DFT results

Task: estimate the r2SCAN+rVV10 result for P63mc InN(10-10) on P4/nmm TmOI(001).
Answer: interfacial work of separation 0.32 J/m2, minimum distance across the interface d_min 3.34 Å and interface dipole 0.59 eV

Q: What does r2SCAN+rVV10 give for Pnma CaMnO3(010) on Cmcm Ca3VN3(100)?
A: The interfacial work of separation is 2.72 J/m2, the minimum distance across the interface d_min is 1.95 Å and the interface dipole is 4.13 eV.

Q: What does r2SCAN+rVV10 with HSE06 band edges give for Pm-3n V3Sb(100) on C2/c SrSiO3(100) (remark: this method failed a lab check: a barrier's change between two metals on one substrate)?
A: The electron Schottky barrier is 1.98 eV and the hole Schottky barrier is 4.48 eV.

Q: What does r2SCAN+rVV10 with HSE06 band edges give for a TaIr3(100) contact on BST50(110) [perovskite (100)] (remark: this method failed a lab check: a barrier's change between two metals on one substrate)?
A: The electron Schottky barrier is 0.33 eV and the hole Schottky barrier is 2.98 eV.

Q: What does r2SCAN with HSE06 band edges give for TaPd3 on ZnO(0001) (remark: this method failed its lab check)?
A: The electron Schottky barrier is -0.06 eV and the hole Schottky barrier is 2.56 eV.

Q: What does r2SCAN+rVV10 give for a strontium(111)/niobium pentoxide (111) stack?
A: The separation between the metal and substrate slabs is 0.51 Å.

Q: What does r2SCAN+rVV10 with HSE06 band edges give for a LuPd(110) contact on SrGa4O7(001) (remark: this method failed a lab check: a barrier's change between two metals on one substrate)?
A: The electron Schottky barrier is 0.61 eV and the hole Schottky barrier is 3.76 eV.

Q: What does HSE06 with spin–orbit coupling give for the InSb0.4375As0.5625–aluminum antimonide heterointerface on InP0.5Sb0.5(001) (remark: a layer has next to no gap)?
A: The conduction band offset E_c(AlSb) − E_c(InSb0.4375As0.5625) is 1.231 eV, the valence band offset E_v(InSb0.4375As0.5625) − E_v(AlSb) is 0.204 eV, the calculated band gap E_g of InSb0.4375As0.5625 is 0.034 eV and the calculated band gap E_g of AlSb is 1.470 eV.

Q: What does HSE06 with spin–orbit coupling give for the AlSb0.3125P0.6875–germanium heterointerface on GaAs(110)?
A: The valence band offset E_v(AlSb0.3125P0.6875) − E_v(Ge) is -0.871 eV, the calculated band gap E_g of AlSb0.3125P0.6875 is 1.407 eV and the calculated band gap E_g of Ge is 0.711 eV.

Task: estimate the r²SCAN result for palladium/germanium(110).
Answer: interfacial energy -2.99 J/m2

Task: estimate the r2SCAN+rVV10 result for a pentamolybdenum trisilicide (110)/Bi12GeO20(100) junction.
Answer: minimum distance across the interface d_min 1.70 Å and interface dipole 0.36 eV

Task: estimate the r²SCAN result for nickel germanide/gallium phosphide (100).
Answer: interfacial energy 1.10 J/m2

Task: estimate the r2SCAN with hybrid band edges result for a-Sc0.9Zr0.1O1.55 in contact with 4H-SiC (remark: a learned potential made the glass; this method failed a lab check: barrier for electrons).
Answer: conduction band offset E_c(Sc0.9Zr0.1O1.55) − E_c(4H-SiC) 0.708 eV

Task: estimate the r²SCAN result for palladium monosilicide/silicon(111), with P segregated at the interface.
Answer: interfacial energy 0.82 J/m2

Q: What does r2SCAN+rVV10 give for a lanthanum oxybromide (001)/rhodium(100) junction (remark: this method missed its lab check)?
A: The out-of-plane optical permittivity ε_∞,⊥ of the film is 4.26.

Task: estimate the r²SCAN result for crystalline tantalum nitride/a-ZrO2, with 2 interfacial O atoms per nm² (remark: a learned potential made the glass).
Answer: separated-electrode WF 5.875 eV and unrelaxed work of separation 2.741 J/m2

Task: estimate the r2SCAN+rVV10 result for P63/mmc LiO(11-20) on Ia-3 Dy2O3(110).
Answer: interfacial work of separation 1.59 J/m2, minimum distance across the interface d_min 1.83 Å and interface dipole 0.26 eV

Q: What does r2SCAN+rVV10 give for an yttrium scandate (100)/platinum(110) junction (remark: this method missed its lab check)?
A: The zero-frequency relative permittivity of the film's bulk crystal in the out-of-plane direction is 20.6 and the bulk high-frequency dielectric constant of the film material along the film normal is 4.44.

Q: What does r²SCAN give for titanium digermanide/boron arsenide (001)?
A: The interfacial energy is 1.03 J/m2.

Task: estimate the r2SCAN+rVV10 with HSE06 band edges result for the gallium arsenide (110)/cadmium silicon arsenide (110) heterointerface (remark: not checked against measurements).
Answer: valence band offset E_v(GaAs) − E_v(CdSiAs2) 0.22 eV and conduction band offset E_c(GaAs) − E_c(CdSiAs2) 0.07 eV

Task: estimate the r2SCAN+rVV10 result for a lanthanum monotelluride (100)/thallium bismuth telluride (10-14) junction.
Answer: minimum distance across the interface d_min 3.32 Å and interface dipole -1.01 eV

Task: estimate the r2SCAN+rVV10 result for P42/mnm MgF2(100) on P-6m2 WN(10-10), which rearranged (remark: this method missed its lab check).
Answer: out-of-plane optical permittivity ε_∞,⊥ of the film 1.96

Q: What does r2SCAN+rVV10 give for P4/nmm ZrSiSe(001) on Pnma CaSnO3(010)?
A: The minimum distance across the interface d_min is 2.87 Å and the interface dipole is -0.24 eV.

Q: What does r2SCAN+rVV10 give for F-43m BP(110) on R3c ZnSnO3(11-20)?
A: The interfacial work of separation is 2.84 J/m2, the minimum distance across the interface d_min is 1.45 Å and the interface dipole is -0.03 eV.

Q: What does r2SCAN+rVV10 with HSE06 band edges give for the Ba2ZnO3(001)/calcium orthostannate (111) heterointerface?
A: The valence band offset E_v(Ba2ZnO3) − E_v(Ca2SnO4) is 0.39 eV and the conduction band offset E_c(Ba2ZnO3) − E_c(Ca2SnO4) is 0.38 eV.

Q: What does r2SCAN+rVV10 give for a VTc(110)/antimony trisulfide (101) junction (remark: this method failed a lab check: work of separation)?
A: The interfacial work of separation is 2.95 J/m2.

Task: estimate the r2SCAN+rVV10 result for an Y2BiO2(101)/Ag3PSe4(010) junction.
Answer: minimum distance across the interface d_min 2.50 Å and interface dipole -2.79 eV

Task: estimate the r2SCAN+rVV10 with HSE06 band edges result for the strontium pyrotantalate (010)/thallium indium disulfide (10-12) heterointerface.
Answer: valence band offset E_v(Sr2Ta2O7) − E_v(TlInS2) -1.68 eV and conduction band offset E_c(Sr2Ta2O7) − E_c(TlInS2) 1.89 eV

Q: What does r2SCAN+rVV10 with HSE06 band edges give for a LaZn(100) contact on gallium arsenide (100) (remark: this method failed a lab check: a barrier's change between two metals on one substrate)?
A: The electron Schottky barrier is 0.61 eV and the hole Schottky barrier is 0.70 eV.

Task: estimate the r²SCAN result for Ti3Pd5/gallium arsenide (110).
Answer: interfacial energy 0.36 J/m2

Q: What does r2SCAN+rVV10 give for a tantalum nitride (10-10) [P-62m]/copper gallium telluride (103) junction?
A: The minimum distance across the interface d_min is 2.16 Å and the interface dipole is -0.95 eV.

Q: What does r2SCAN+rVV10 give for C2/m TaAs2(20-1) on P63mc BeO(10-10) (remark: this method failed a lab check: work of separation)?
A: The interfacial work of separation is 0.49 J/m2.